Calculated properties

Task: estimate the ωB97M-V//ωB97X-D3(BJ) result for the gas-phase ion-pair formation e⁻ + Co(vtms)(CO)2(NO) → Co(vtms)(CO)(NO)⁻ + CO⁺ + e⁻ (vtms: vinyltrimethylsilane) (remark: not checked against measurements; the double hybrid and the other functionals disagree; spin-contaminated).
Answer: thermodynamic threshold energy at 0 K 14.01 eV

Task: estimate the DFT-r2SCAN result for an In atom (neighbours O at 2.10, 2.14 and 2.17 Å; nearest metal Ga at 2.96 Å; 1.73 Å from the defect) with the most spin in its sphere at an O vacancy holding one H (charge 0; as H on metal; the missing O was bonded to 2 In and 1 Ga; nearest metals Ga at 1.6 Å, In at 1.7 Å, Ga at 3.3 Å, In at 3.4 Å and Zn at 3.5 Å) in amorphous In-Ga-Zn oxide (In:Ga:Zn = 2:1:2) (remark: not checked against measurements; a learned potential made the glass; it may ionize in a larger cell; this method's Ga and In couplings were 30 to 70% too small in two measured radicals; the isotropic part lacks core polarization; this form is never the stable one in HSE06).
Answer: a_iso(¹¹⁵In) 6171 MHz, ¹¹⁵In hyperfine interaction along the principal axis of weakest coupling 6081 MHz, principal ¹¹⁵In hyperfine coupling constant of intermediate magnitude 6083 MHz and ¹¹⁵In A-tensor principal value (largest by absolute value) 6348 MHz

Task: estimate the r2SCAN+rVV10 result for a surface Ti atom (bonded to H and 8 Si, and to C and Zn of the adsorbate; 0.1 Å above the adsorbate-free surface's top heavy atom; one of 2 alike) beside intact adsorbed ZnMe2 on bare C54-TiSi2(001) (coverage 0.64 per nm²) (remark: the thin slab distorts; the surface is metastable, as it has a lower form).
Answer: bonded Ti–H distance 2.14 Å, shortest Ti–Si bond 2.57 Å, longest Ti–Si bond 3.04 Å, substrate–adsorbate bond distance d(Ti–C) 2.55 Å and substrate–adsorbate bond distance d(Ti–Zn) 2.77 Å

Task: estimate the DFT-PBEsol result for the band of the O-H stretch of OH bonded to Mg and Si (one mode per cell) at the reacting site after the step O-SiMe3* + MgCp2 → O-Mg(C5H5)* + Si(C5H5)Me3 (earlier: SiMe3(NMe2) binds at O-H and loses NMe2 as HNMe2) on α-cristobalite SiO2(101) slab bearing 4.9 single silanols (≡Si-OH) per square nanometer of surface (1.6 nm² surface cell) (remark: the product may have lower forms).
Answer: average interatomic distance in the bonds that stretch 0.976 Å

Q: What does r2SCAN+rVV10 with HSE06 band edges give for an Ag_i center in Mg3CdTe4 (magnesium cadmium telluride) (No. 215) (ordered alloy) (remark: a lower state may be missing)?
A: The most positive thermodynamically stable charge state is 1 e.

Q: What does DFT-PBEsol give for monoclinic (P21/c) HfO2 with Mg on 6.25% of the cation sites and compensating vacancies on 3.12% of the O sites (clamped to the polar phase's (001) plane at -2% biaxial strain, in its own lowest orientation, one quasi-random Hf30Mg2O62 cell) (remark: not checked against measurements)?
A: The total energy difference with respect to the Pca2_1 ferroelectric film is -49.5 meV per formula unit.

Task: estimate the LAK on r2SCAN geometries result for an O atom (bonded to 1 In, 1 Ga and 1 Zn; to 1 In, 1 Ga and 2 Zn without the defect; 2.23 Å from the defect) at an O vacancy (charge +2; the missing O was bonded to 2 Ga and 1 Zn; nearest metals Ga at 1.7 Å, Ga at 2.3 Å, Zn at 2.5 Å, Ga at 3.4 Å and Zn at 3.7 Å) in amorphous 2:3:1 indium-gallium-zinc oxide (remark: such values missed their lab check; a learned potential made the glass; includes a lasting rearrangement of the glass).
Answer: NQCC C_Q for ¹⁷O 4.81 MHz

Q: What does RPBE on rescaled r2SCAN geometries give for a N_i center in ditantalum carbide (No. 164) (N2 partial pressure of 1 bar, provided no compound precipitates) (remark: not checked against measurements; beyond the dilute limit, so only a formal value)?
A: The common logarithm of the equilibrium N-to-host atom ratio in solid solution at 100 °C is 3.7, the common logarithm of the equilibrium N-to-host atom ratio in solid solution at 400 °C is -0.2 and the common logarithm of the equilibrium N-to-host atom ratio in solid solution at 800 °C is -1.9.

Q: What does DFT-r2SCAN give for Hf-doped wurtzite Al0.75Sc0.25N with Hf on 6.25% of cation sites and charge-compensating vacancies on 2.08% of cation sites ((0001)-oriented film at -2% epitaxial strain, biaxial, one Al32Sc12Hf3N48 special quasirandom structure, uniform switching through the hexagonal layered (h-BN-type) phase) (remark: the same calculation in r2SCAN+rVV10 missed its lab check; real films switch at far lower fields)?
A: The intrinsic coercive field from the maximum slope of the switching path, forward is 28.3 MV/cm and the intrinsic switching field from the maximum slope of the energy path, backward is 28.0 MV/cm.

Q: What does HSE06 on r2SCAN geometries give for a Ga atom (bonded to 4 O; 2.84 Å from the defect) at an O vacancy holding one H (charge +1; as H on metal; the missing O was bonded to 2 Ga and 1 Zn; nearest metals Ga at 1.7 Å, Zn at 2.0 Å, Ga at 2.5 Å, Ga at 2.8 Å and Ga at 3.2 Å) in amorphous Ga-Zn oxide (Ga:Zn = 5:1) (remark: such values missed their lab check; a learned potential made the glass)?
A: The ⁷¹Ga quadrupolar coupling constant C_Q is 25.4 MHz.

Task: estimate the DFT-HSE06 result for Ga on Si's site next to Sc on Si's site in 4H-SiC (P63mc) (4H polytype, charge -1, spin 1/2, on the hexagonal site of Si and the quasi-cubic site of Si, about Cs symmetry, nucleus: C with 3 Si at 1.82 to 1.85 Å and 1 Sc at 2.10 Å, 3.59 Å from the atom with the most spin, mean of 2 alike).
Answer: ¹³C hyperfine A-tensor eigenvalue closest to zero -0.42 MHz, intermediate-magnitude principal value of the ¹³C hyperfine tensor -0.84 MHz, ¹³C hyperfine principal value A_zz (largest in magnitude) 7.80 MHz and core-polarization contribution to the ¹³C isotropic hyperfine coupling constant -2.94 MHz

Task: estimate the HSE06+D3(BJ) result for an O vacancy near the interface between amorphous HfO2 and monolayer WS2, HfO2 on top (site in the amorphous HfO2 film, 5.1 Å off interface 2, CN = 3 (Hf)) (remark: one site in one model; shallow levels aren't counted; the defect moves or rebonds away from this site; a lower structure may be missing).
Answer: charge state stable throughout the bandgap of single-layer WS2 2 e

Task: estimate the harmonic transition-state theory on r2SCAN+rVV10//rev-vdW-DF2 result for the reaction Co(PF3)3* → Co(PF3)2* + PF3* on Co(0001) (remark: the same calculation in rev-vdW-DF2 missed its lab check on barriers; a bond is so stretched that an adsorbate may be little more than its pieces; a ligand is bound by another atom than usual; its magnetic state may differ from rev-vdW-DF2's).
Answer: lg(k_fwd/s⁻¹) at 200 °C 8.0, lg(k_fwd/s⁻¹) at 300 °C 8.7, lg(k_fwd/s⁻¹) at 400 °C 9.3 and log₁₀(k_−1/s⁻¹), reverse step, per site with θ = 1 for each reacting adsorbate, T = 300 °C 8.5

Q: What does DFT-HSE06 give for a regular Hf atom (as a self-trapping site) near the interface of amorphous HfO2 on amorphous In3GaZn2O8 (site in the amorphous HfO2 film, 2.4 Å off interface 1, CN = 6 (O)) (remark: one site in one model; shallow levels aren't counted; includes a wider rearrangement of the stack)?
A: The most stable defect charge state with the Fermi energy at the amorphous In3GaZn2O8 valence-band edge is 2 e and the stable charge state at the CBM of amorphous In3GaZn2O8 is 0.00 e.

Task: estimate the PBEsol ΔSCF on r2SCAN+rVV10 geometries result for a C atom (in C5H7O2; bonded to H and 2 C, and to Rh of the surface) of the adsorbed product of the step Cu(acac)2 → Cu(acac)* + acac* on clean Rh(111) (coverage 1.01 × 10¹⁴ cm⁻²) (remark: its lab check passed, but had no case like this; the product may have lower forms).
Answer: C 1s binding energy (referenced to the Fermi level, calibrated to one measured line) 283.97 eV

Q: What does r2SCAN+rVV10 give for the reaction I* + H* → HI(g) (recombinative desorption) at two top atoms that face each other across a trough (Ge-I and Sn-H) on otherwise H-terminated Ge(110) (1.36 nm² supercell) (remark: this method missed its lab check on barriers; no saddle was found)?
A: The activation energy barrier (E_a) is 2.32 eV.

Task: estimate the LC-ωPBE-D3(BJ)/SMD//B3LYP-D4 result for the aqueous cleavage of the Ge-Ge bond of Ge(GeH3)(OH)2-GeH3 (a cluster model of germanium) by HF with HCl (explicit solvation by 3 extra waters, 1 molar etchant in preassociated form, associative channel) (remark: this method missed its lab check).
Answer: Gibbs free energy of the reactant complex relative to the separated reactants at 25 °C 1.9 kJ/mol

Task: estimate the ωB97M-V/SMD//B3LYP-D4 result for the aqueous cleavage of the Si-H bond of Si(SiH3)(OH)2-H (a cluster model of silicon) by HF with H3O⁺ (3 further explicit waters, etchant at 1 mol/L, its parts already together, associative path) (remark: this method missed its lab check).
Answer: electronic energy of the pre-reaction complex with respect to the separated reactants -36.1 kJ/mol, electronic energy change from the isolated reactants to the first TS (silicon–fluorine bond formation and 3 hydrogen transfers) -14.0 kJ/mol, relative electronic energy of the adduct intermediate (separated reactants set to zero) -65.7 kJ/mol, electronic energy of the second transition state relative to the separated reactants (Si-H breaks and 2 H transfers) 9.8 kJ/mol and electronic energy of the post-reaction complex with respect to the separated reactants -132.6 kJ/mol

Task: estimate the transition-state theory on RPBE with PBEsol's prefactor result for an V adatom at a close-packed step edge on V(110) (remark: the same calculation in r2SCAN+rVV10 missed its lab check on barriers; functionals disagree on its spin).
Answer: edge-diffusion jump rate per path along the base of the step at 25 °C 1.1e+09 s⁻¹, edge-diffusion jump rate per path along the base of the step at 100 °C 5.6e+09 s⁻¹, edge-diffusion jump rate per path along the base of the step at 250 °C 3.4e+10 s⁻¹ and edge-diffusion jump rate per path along the base of the step at 400 °C 9.4e+10 s⁻¹

Task: estimate the B3LYP-D4/C-PCM result for the third TS of the aqueous Si(OSiH3)F2-OSiH3 + H3PO4 reaction (Si-O bond-breaking pathway, cluster model of SiO2) (6 further explicit waters, etchant at 1 mol/L, associative path; at this point: Si-O breaks).
Answer: Si-O bond distance (bond to the leaving group) 2.164 Å and imaginary frequency magnitude 86 cm-1

Task: estimate the r2SCAN+rVV10 result for the reaction O-H* + O-SiCl3* → (O)2SiCl2* + HCl (later ligand exchange; following O-H* + SiCl4 → O-SiCl3* + HCl; the grafted Si is bonded to two O of the surface) on monoclinic HfO2(-111) bearing 2.3 terminal OH and 2.3 bridging OH per nm² (hydroxylated) (cell area 1.31 nm²) (remark: this method missed its lab check on barriers; other bonds change too; the forward barrier counts from a state in which a bond has already changed; the path ends above the lowest product, and the step's own rise may be far lower; the saddle may be that of another motion).
Answer: overall energy barrier including desorption (largest rise from any state to a subsequent one) 1.64 eV

Q: What does r2SCAN+rVV10 give for non-polar orthorhombic (Pbcn) HfO2 with N on 3.12% of the anion sites and compensating vacancies on 1.56% of the O sites (lattice-matched to the (001) plane of the polar phase at -2% biaxial strain, in its own lowest-energy orientation, Hf32O61N2 supercell)?
A: The average Bader charge per Hf atom is 2.71 e, the average Bader charge per O atom is -1.37 e and the average Bader charge per N atom is -1.68 e.

Task: estimate the DD-r2SCAN result for a Hg_Ge center in rutile germanium oxide (No. 136) (total magnetization (μB): 0 for q = +2, 1 for q = +1).
Answer: generalized coordinate change ΔQ, charge states +2/+1 1.14 amu^½ Å and maximum displacement of any atom between the q = +2 and q = +1 geometries 0.12 Å

Q: What does r2SCAN with HSE06 band edges give for Sr on Cd's site in zinc-blende CdS (F-43m) (in the growth that favours it most, with chemical potentials relative to the elements of -4.89 eV for Sr and -1.61 eV for Cd) (remark: not checked against measurements)?
A: The formation energy at the VBM for charge state +2 is 1.16 eV, the formation energy at the VBM for charge state 0 is 1.01 eV and the formation energy with the Fermi level at midgap is 1.01 eV.